Relaxed structures from a DFT study of the Ga vacancy at the Ga core of the 30° Shockley partial in GaP (F-43m)

They can include metastable forms and reference structures, such as a clean host or a free molecule. Learned potentials proposed many of the starting structures, and made any amorphous part.

The defect in the dipole's cell (Ga287P288, charge +2, net moment 1 μB), relaxed in r2SCAN:
575
Lattice="20.6184 -18.908 0.9328 19.5518 18.908 -0.8187 0 0 15.4207" pbc="T T T"
P 12.006 9.056 -0.333
Ga 27.621 9.808 -0.293
P 16.528 5.899 -0.17
P 23.224 5.873 -0.151
Ga 25.445 6.644 -0.211
P 18.734 9.032 -0.158
P 25.414 9.001 -0.215
Ga 14.249 9.837 -0.224
Ga 20.962 9.809 -0.157
P 14.269 12.212 -0.205
Ga 23.187 12.947 -0.155
P 21.068 2.732 -0.063
Ga 16.594 3.541 -0.105
Ga 23.281 3.517 -0.089
Ga 18.76 6.673 -0.143
P 20.964 12.169 -0.125
Ga 16.517 12.974 -0.133
P 16.575 15.339 -0.057
P 23.208 15.307 -0.082
Ga 18.824 16.13 -0.032
P 12.47 -0.446 0.14
P 18.968 -0.405 0.072
Ga 14.624 0.397 0.058
Ga 21.184 0.375 0.061
P 23.549 -3.581 0.236
Ga 19.093 -2.763 0.183
Ga 12.489 -2.813 0.274
Ga 25.76 -2.804 0.269
P 28.161 -6.676 0.418
Ga 10.312 -6.069 0.439
P 10.343 -3.754 0.449
Ga 30.392 -5.836 0.521
P 30.408 -3.446 0.465
P 8.069 -6.759 0.558
Ga 5.861 -2.802 0.679
Ga 32.676 -2.737 0.835
P 5.905 -0.423 0.817
Ga 3.758 0.416 0.92
P 39.613 -0.407 1.035
Ga 37.407 0.401 1.081
P 4.062 2.764 1.148
P 32.901 -0.377 1.183
Ga 6.332 3.535 1.218
P 6.385 5.897 1.323
Ga 33.185 3.629 1.41
P 33.205 5.962 1.453
Ga 8.638 6.655 1.509
P 9.213 -0.611 1.611
P 10.985 2.695 1.628
P 30.976 2.875 1.58
Ga 28.767 6.662 1.554
P 28.75 9.018 1.596
Ga 10.888 9.853 1.578
Ga 26.663 3.397 1.662
Ga 13.211 3.533 1.738
P 26.587 5.793 1.663
P 13.156 5.898 1.667
Ga 15.394 6.684 1.741
P 15.375 9.05 1.718
Ga 24.299 9.793 1.719
P 17.721 2.746 1.846
P 24.422 2.709 1.821
P 19.881 5.884 1.791
Ga 22.104 6.662 1.774
P 22.076 9.02 1.764
Ga 17.613 9.822 1.766
P 17.626 12.186 1.797
P 24.293 12.151 1.753
Ga 19.86 12.965 1.812
Ga 19.944 3.526 1.852
P 19.909 15.327 1.889
Ga 22.139 16.122 1.872
P 28.93 -0.456 1.997
P 15.649 -0.401 2.039
P 22.325 -0.422 1.99
Ga 11.303 0.37 1.994
Ga 17.86 0.39 2
Ga 24.54 0.357 1.958
Ga 30.967 0.608 2.038
P 18.014 -16.142 2.095
Ga 20.244 -15.346 2.072
P 20.215 -3.553 2.123
Ga 15.771 -2.761 2.136
Ga 22.433 -2.778 2.138
P 20.298 -12.987 2.153
Ga 15.874 -12.176 2.203
Ga 22.532 -12.204 2.172
P 15.866 -9.826 2.232
P 22.548 -9.842 2.205
Ga 18.088 -9.046 2.197
P 18.058 -6.69 2.187
P 24.772 -6.702 2.239
Ga 20.281 -5.911 2.18
P 13.567 -3.569 2.219
P 26.974 -3.552 2.232
Ga 11.414 -9.094 2.347
Ga 24.784 -9.065 2.257
Ga 13.606 -5.93 2.254
Ga 27.007 -5.912 2.32
Ga 9.187 -2.9 2.3
P 29.276 -9.871 2.408
P 11.4 -6.744 2.384
Ga 29.233 -2.774 2.358
P 31.525 -6.672 2.476
Ga 6.954 -5.976 2.497
P 6.971 -3.624 2.552
Ga 7.213 0.382 2.625
Ga 33.776 -5.922 2.661
P 33.834 -3.554 2.739
Ga 36.099 -2.784 2.82
P 2.72 -0.416 2.847
Ga 0.522 0.399 2.896
P 36.325 -0.419 3.005
Ga 34.155 0.399 3.08
P 7.501 2.701 3.133
P 34.263 2.771 3.289
Ga 32.099 6.727 3.399
Ga 9.78 3.441 3.482
Ga 29.858 3.684 3.501
P 9.773 5.832 3.468
P 29.866 6 3.505
P 12.008 9.045 3.534
Ga 27.636 9.802 3.542
Ga 25.463 6.628 3.601
Ga 12.009 6.664 3.574
P 25.426 8.994 3.619
Ga 14.251 9.826 3.642
P 14.347 2.747 3.71
P 27.72 2.737 3.667
Ga 23.298 3.517 3.742
P 16.521 5.895 3.686
P 23.236 5.872 3.691
Ga 18.755 6.672 3.711
P 18.733 9.033 3.696
Ga 20.963 9.812 3.695
P 14.27 12.197 3.669
P 20.973 12.175 3.728
Ga 16.515 12.967 3.732
Ga 23.2 12.958 3.695
P 21.082 2.736 3.783
Ga 16.584 3.533 3.753
P 16.569 15.331 3.816
P 23.251 15.323 3.768
Ga 18.812 16.124 3.833
P 19.005 -0.405 3.922
P 25.607 -0.428 3.933
Ga 14.472 0.394 3.937
Ga 21.211 0.381 3.903
Ga 27.781 0.38 3.86
P 21.335 -16.144 3.995
Ga 16.927 -15.336 4.04
Ga 23.577 -15.348 4.014
Ga 19.103 -2.762 4.039
P 12.23 -0.421 4.038
P 16.968 -12.978 4.114
P 23.642 -12.988 4.103
Ga 19.194 -12.193 4.088
P 19.198 -9.834 4.122
Ga 21.428 -9.054 4.128
P 21.405 -6.694 4.116
Ga 16.948 -5.907 4.116
Ga 23.636 -5.92 4.148
P 23.581 -3.56 4.082
P 16.892 -3.55 4.062
Ga 12.436 -2.776 4.133
Ga 25.812 -2.782 4.119
Ga 25.885 -12.211 4.174
P 12.544 -9.846 4.248
P 25.912 -9.844 4.198
Ga 14.759 -9.05 4.171
P 14.733 -6.699 4.168
Ga 28.155 -9.063 4.311
P 28.163 -6.684 4.271
Ga 10.257 -5.914 4.299
P 10.219 -3.522 4.317
P 30.439 -3.494 4.33
P 8.063 -6.748 4.404
Ga 30.407 -5.88 4.382
Ga 5.932 -2.802 4.527
P 6.182 -0.433 4.626
Ga 32.717 -2.769 4.669
Ga 3.935 0.388 4.739
P 39.574 -0.413 4.916
Ga 30.967 0.624 4.919
P 33.022 -0.413 4.995
Ga 37.382 0.404 4.974
P 4.093 2.751 4.993
Ga 6.351 3.523 5.058
Ga 33.206 3.629 5.234
P 6.395 5.891 5.167
P 33.213 5.966 5.305
P 30.992 2.893 5.381
Ga 8.643 6.656 5.359
Ga 10.889 9.853 5.442
P 10.944 2.673 5.51
P 13.144 5.886 5.535
Ga 28.753 6.732 5.455
P 28.745 9.07 5.47
Ga 13.191 3.513 5.607
Ga 26.588 3.55 5.574
P 19.887 5.885 5.641
P 26.558 5.899 5.551
Ga 15.388 6.674 5.602
Ga 22.111 6.661 5.62
P 15.373 9.041 5.582
P 22.079 9.017 5.614
Ga 17.614 9.815 5.624
Ga 24.302 9.786 5.559
P 24.29 12.143 5.605
P 17.73 2.749 5.696
P 24.397 2.738 5.69
Ga 19.953 3.528 5.699
P 17.629 12.178 5.656
Ga 19.864 12.961 5.666
P 19.916 15.324 5.74
Ga 22.148 16.124 5.715
P 15.673 -0.402 5.837
P 29.03 -0.383 5.761
Ga 17.878 0.393 5.822
Ga 24.505 0.383 5.837
Ga 20.238 -15.341 5.931
P 22.307 -0.412 5.862
P 18.007 -16.139 5.953
P 20.297 -12.982 6.009
Ga 22.53 -12.194 6.028
P 18.063 -6.684 6.047
Ga 20.286 -5.906 6.037
P 13.572 -3.567 6.041
P 20.226 -3.547 5.98
Ga 15.775 -2.76 5.977
Ga 22.448 -2.77 5.988
Ga 11.176 0.363 6.044
Ga 15.88 -12.171 6.056
P 15.87 -9.82 6.092
P 22.55 -9.833 6.06
Ga 24.787 -9.055 6.113
Ga 18.093 -9.041 6.055
P 24.78 -6.69 6.091
Ga 13.614 -5.923 6.095
P 26.986 -3.535 6.087
Ga 11.419 -9.076 6.174
P 11.405 -6.732 6.177
Ga 27.018 -5.905 6.171
Ga 29.224 -2.728 6.165
P 29.278 -9.87 6.263
P 31.524 -6.673 6.349
Ga 6.952 -5.991 6.358
P 6.949 -3.642 6.443
Ga 9.155 -2.896 6.367
Ga 33.773 -5.913 6.527
P 33.819 -3.539 6.62
P 2.763 -0.412 6.641
Ga 36.084 -2.771 6.685
Ga 0.564 0.399 6.707
Ga 7.081 0.401 6.679
P 36.246 -0.399 6.889
Ga 34.05 0.453 6.994
P 7.463 2.731 7.011
P 9.155 -0.604 7.055
P 34.248 2.804 7.147
Ga 32.099 6.744 7.248
Ga 29.875 3.615 7.337
P 9.765 5.849 7.328
Ga 9.757 3.463 7.352
P 29.883 5.959 7.354
Ga 12.003 6.68 7.437
P 12.001 9.068 7.405
Ga 27.623 9.82 7.413
P 27.705 2.785 7.509
P 16.533 5.9 7.541
Ga 25.429 6.683 7.48
P 25.41 9.03 7.488
Ga 14.249 9.835 7.501
P 14.266 12.208 7.533
Ga 27.866 0.445 7.625
P 14.374 2.746 7.563
P 21.069 2.74 7.647
Ga 16.599 3.543 7.605
Ga 23.277 3.53 7.609
P 23.222 5.884 7.556
Ga 18.765 6.673 7.565
P 18.738 9.032 7.552
Ga 20.968 9.807 7.55
P 20.967 12.166 7.584
Ga 23.191 12.94 7.552
Ga 16.517 12.97 7.586
P 23.21 15.302 7.627
P 16.574 15.334 7.668
Ga 18.825 16.127 7.686
P 21.35 -16.143 7.839
P 18.973 -0.399 7.787
P 25.677 -0.401 7.761
Ga 14.627 0.4 7.769
Ga 21.187 0.384 7.771
Ga 16.927 -15.331 7.897
Ga 23.59 -15.348 7.857
P 23.648 -12.987 7.949
Ga 19.197 -12.189 7.945
P 16.883 -3.54 7.918
P 23.594 -3.546 7.934
Ga 19.1 -2.757 7.893
P 12.472 -0.442 7.852
P 16.971 -12.974 7.969
Ga 25.893 -12.214 8.022
P 19.206 -9.829 7.977
Ga 14.753 -9.04 8.026
Ga 21.434 -9.047 7.985
P 14.723 -6.686 8.025
P 21.415 -6.687 7.971
Ga 16.943 -5.899 7.972
Ga 23.646 -5.909 8.002
Ga 12.49 -2.809 7.985
Ga 25.822 -2.761 7.972
P 12.53 -9.816 8.102
P 25.916 -9.842 8.051
P 28.163 -6.673 8.127
Ga 10.314 -6.062 8.149
Ga 28.156 -9.056 8.165
Ga 30.398 -5.84 8.239
P 10.344 -3.749 8.159
P 30.412 -3.443 8.183
P 8.07 -6.749 8.266
Ga 5.863 -2.805 8.387
Ga 32.687 -2.718 8.546
P 5.906 -0.425 8.527
Ga 3.76 0.416 8.63
P 39.634 -0.41 8.749
Ga 37.437 0.401 8.794
P 32.897 -0.353 8.91
P 4.064 2.766 8.859
Ga 6.334 3.539 8.929
P 6.388 5.903 9.034
Ga 33.207 3.649 9.101
P 33.217 5.981 9.155
Ga 8.64 6.665 9.222
P 9.213 -0.609 9.32
P 10.986 2.696 9.339
P 30.989 2.929 9.26
Ga 28.766 6.731 9.295
P 28.75 9.07 9.324
Ga 10.876 9.899 9.31
Ga 26.58 3.598 9.417
P 13.159 5.898 9.381
P 26.557 5.934 9.404
P 15.38 9.048 9.435
Ga 24.301 9.797 9.437
P 24.405 2.749 9.548
Ga 13.212 3.534 9.45
P 19.885 5.886 9.503
Ga 15.398 6.683 9.454
Ga 22.107 6.666 9.488
P 22.079 9.022 9.477
Ga 17.619 9.82 9.478
P 17.631 12.183 9.512
P 24.295 12.154 9.466
Ga 19.865 12.962 9.524
P 28.969 -0.382 9.583
P 17.725 2.748 9.558
Ga 19.947 3.529 9.565
P 19.913 15.325 9.603
Ga 22.144 16.119 9.583
P 22.335 -0.407 9.71
Ga 11.303 0.371 9.704
Ga 17.864 0.393 9.713
Ga 24.536 0.395 9.666
P 18.028 -16.141 9.797
Ga 20.254 -15.342 9.779
P 20.234 -3.541 9.829
Ga 15.775 -2.756 9.846
Ga 22.459 -2.767 9.842
P 15.653 -0.398 9.75
P 20.305 -12.982 9.862
Ga 15.886 -12.163 9.909
Ga 22.537 -12.197 9.882
P 15.875 -9.814 9.941
P 22.553 -9.834 9.915
Ga 18.097 -9.036 9.907
P 18.069 -6.68 9.897
P 24.777 -6.686 9.948
Ga 20.293 -5.9 9.889
P 13.57 -3.561 9.929
P 26.973 -3.529 9.943
Ga 31.014 0.698 9.863
Ga 24.789 -9.053 9.967
Ga 13.612 -5.919 9.966
Ga 27.011 -5.899 10.027
Ga 9.188 -2.897 10.011
P 29.275 -9.856 10.122
Ga 11.422 -9.07 10.063
P 11.404 -6.725 10.097
Ga 29.199 -2.717 10.056
P 31.494 -6.599 10.234
Ga 6.957 -5.975 10.211
P 6.973 -3.622 10.264
Ga 7.213 0.383 10.335
Ga 33.761 -5.888 10.386
P 33.795 -3.514 10.483
Ga 36.085 -2.781 10.539
P 2.727 -0.417 10.56
Ga 0.531 0.401 10.611
P 36.356 -0.422 10.716
Ga 34.201 0.408 10.771
P 7.501 2.703 10.843
P 34.296 2.779 10.967
Ga 32.115 6.739 11.105
Ga 27.653 0.592 11.181
Ga 9.78 3.444 11.192
Ga 29.92 3.72 11.183
P 9.774 5.837 11.178
P 29.878 6.025 11.229
P 12.007 9.058 11.242
Ga 12.008 6.672 11.282
Ga 27.634 9.816 11.276
P 14.349 2.744 11.419
P 27.727 2.873 11.36
P 16.525 5.892 11.397
P 23.23 5.882 11.416
Ga 18.758 6.671 11.424
Ga 25.447 6.662 11.367
P 18.737 9.032 11.408
P 25.42 9.019 11.356
Ga 14.25 9.837 11.351
Ga 20.967 9.812 11.409
P 14.267 12.21 11.378
P 20.976 12.174 11.44
Ga 16.515 12.97 11.442
Ga 23.203 12.958 11.411
P 21.078 2.74 11.503
Ga 16.585 3.531 11.465
Ga 23.288 3.528 11.479
P 16.566 15.334 11.528
P 23.254 15.323 11.481
Ga 18.811 16.125 11.543
P 19.011 -0.402 11.634
Ga 14.472 0.392 11.647
Ga 21.218 0.386 11.629
P 21.338 -16.141 11.705
Ga 16.952 -15.326 11.739
Ga 23.58 -15.344 11.725
Ga 19.111 -2.76 11.747
P 12.229 -0.42 11.749
P 25.652 -0.412 11.673
P 16.978 -12.97 11.82
P 23.646 -12.982 11.813
Ga 19.202 -12.185 11.798
P 19.205 -9.826 11.832
Ga 21.434 -9.045 11.839
P 21.413 -6.684 11.827
Ga 16.953 -5.904 11.825
P 16.898 -3.547 11.77
P 23.593 -3.541 11.795
Ga 12.436 -2.774 11.845
Ga 25.889 -12.199 11.884
P 25.918 -9.829 11.909
Ga 14.765 -9.044 11.881
P 14.738 -6.694 11.878
Ga 23.645 -5.907 11.863
Ga 25.833 -2.787 11.855
P 12.551 -9.837 11.959
Ga 28.16 -9.037 12.023
P 28.16 -6.647 11.986
Ga 10.258 -5.909 12.015
P 10.219 -3.518 12.03
P 8.062 -6.738 12.126
Ga 30.358 -5.72 12.135
P 30.3 -3.246 12.16
Ga 5.934 -2.801 12.239
P 6.184 -0.432 12.337
P 30.967 0.629 12.328
Ga 32.629 -2.664 12.388
Ga 3.938 0.389 12.451
P 39.577 -0.412 12.629
P 32.952 -0.27 12.673
Ga 37.389 0.41 12.688
P 4.093 2.753 12.704
Ga 6.351 3.526 12.768
Ga 33.25 3.608 12.913
P 6.396 5.895 12.877
P 31.066 2.753 12.988
P 33.21 5.945 13.008
Ga 8.644 6.663 13.067
Ga 10.883 9.879 13.138
P 10.943 2.671 13.218
P 13.146 5.881 13.236
Ga 28.758 6.708 13.189
P 28.747 9.051 13.191
Ga 13.191 3.51 13.314
P 26.57 5.857 13.284
Ga 15.388 6.673 13.308
Ga 22.105 6.663 13.344
P 15.376 9.04 13.285
P 22.076 9.019 13.332
Ga 17.615 9.815 13.332
Ga 24.298 9.792 13.293
P 24.288 12.148 13.327
P 17.727 2.746 13.408
P 24.405 2.731 13.412
Ga 19.948 3.528 13.419
Ga 26.618 3.489 13.361
P 19.883 5.885 13.357
P 17.632 12.179 13.362
Ga 19.866 12.962 13.375
P 19.918 15.325 13.447
Ga 22.149 16.126 13.424
P 15.671 -0.406 13.546
Ga 17.875 0.39 13.533
Ga 20.24 -15.339 13.642
P 22.325 -0.415 13.576
Ga 24.531 0.382 13.599
P 18.008 -16.134 13.665
P 20.299 -12.98 13.72
Ga 22.532 -12.192 13.738
Ga 20.284 -5.909 13.748
P 20.223 -3.549 13.689
Ga 15.775 -2.764 13.685
Ga 22.444 -2.774 13.704
Ga 15.88 -12.18 13.764
P 15.867 -9.828 13.801
P 22.551 -9.831 13.771
Ga 18.09 -9.045 13.765
Ga 24.788 -9.049 13.824
P 18.06 -6.688 13.757
P 24.78 -6.684 13.807
Ga 13.613 -5.929 13.806
P 13.571 -3.571 13.751
P 26.977 -3.519 13.821
Ga 11.175 0.362 13.754
Ga 11.418 -9.086 13.889
P 11.404 -6.74 13.89
Ga 27.017 -5.886 13.89
P 29.278 -9.86 13.97
P 31.512 -6.633 14.04
Ga 6.949 -5.986 14.078
Ga 9.155 -2.896 14.08
Ga 29.075 -2.344 14.093
Ga 33.761 -5.877 14.22
P 6.948 -3.638 14.157
P 33.793 -3.494 14.301
Ga 36.069 -2.76 14.388
P 2.76 -0.41 14.352
Ga 0.56 0.4 14.422
Ga 7.081 0.401 14.39
P 36.213 -0.388 14.58
Ga 34.018 0.48 14.697
P 7.463 2.731 14.72
P 9.155 -0.604 14.767
P 34.244 2.818 14.867
Ga 29.886 3.438 15.003
P 9.764 5.848 15.034
P 29.893 5.83 15.039
Ga 32.086 6.697 14.957
P 27.782 2.449 15.143
Ga 9.756 3.463 15.06
Ga 12.005 6.673 15.134
Ga 28.038 -0.086 15.193
P 14.371 2.743 15.272
P 25.694 -0.456 15.492
P 21.346 -16.143 15.552
Ga 16.927 -15.33 15.612
Ga 23.588 -15.348 15.569
P 16.876 -3.549 15.628
P 16.966 -12.976 15.682
P 23.647 -12.988 15.66
Ga 19.193 -12.194 15.656
Ga 25.892 -12.215 15.732
P 19.198 -9.837 15.688
Ga 14.742 -9.06 15.736
Ga 21.426 -9.059 15.696
P 14.716 -6.702 15.735
P 21.4 -6.703 15.683
Ga 16.935 -5.909 15.682
Ga 23.628 -5.933 15.718
P 12.52 -9.854 15.811
P 25.915 -9.845 15.761
Ga 28.155 -9.057 15.876
